Calculations on substitutional Al on the Ti site at the Σ5 (210)/[001] STGB of rock-salt TiN (A = 0.80 nm² per solute) with r2SCAN (remark: not checked against measurements) yield a ΔE$_{seg}$ for the lowest-energy segregation site, bulk TiN substitutional reference (negative = attractive) of -0.04 eV.